Computed values

When a complex of a missing B atom and C at the B position (v_B–C_B) in h-boron nitride (at the measured lattice, charge -2, atom: B with 4 N at 1.54 to 1.62 Å, 1.6 Å from the defect) is calculated with PBEsol ΔSCF on r2SCAN geometries (remark: such values missed their lab check, which had only other elements), the B 1s core-level shift relative to the perfect crystal is -1.67 eV.